DFT results

HfGe3S2Se6 (Pm, monoclinic) by r2SCAN+D3(BJ) -> mean distance from the Hf site to its 6 nearest neighbours 2.621 Å
SnHf2SiO8 (C2/m) by r2SCAN -> mean distance from the Hf site to its 6 nearest neighbours 2.064 Å
HfTeS4 (C2/m) by HSE06+D3 -> mean distance from the Hf site to its 6 nearest neighbours 2.546 Å
SnHfSi2O8 (C2/m, monoclinic) by r2SCAN -> mean distance from the Hf site to its 6 nearest neighbours 2.053 Å
CaHfF6 (Fm-3m, cubic) by HSE06 (remark: doubtful: two programs disagree under PBEsol) -> mean distance from the Hf site to its 6 nearest neighbours 1.991 Å
Li2MgHfSe4 (P2/m, monoclinic) by r2SCAN -> mean distance from the Hf site to its 6 nearest neighbours 2.681 Å
HfSn2Se6 (C2/m, monoclinic) by r2SCAN+D3(BJ) -> mean distance from the Hf site to its 6 nearest neighbours 2.687 Å
Hf2TaNbC4 (P2/m, monoclinic) by r2SCAN -> mean distance from the Hf site to its 6 nearest neighbours 2.300 Å
Ti2HfMoC4 (P2/m, monoclinic) by r2SCAN -> mean distance from the Hf site to its 6 nearest neighbours 2.245 Å